Calculated properties

GGA-PBEsol gives CuAl5 [Pmmm] a K0 of 93 GPa.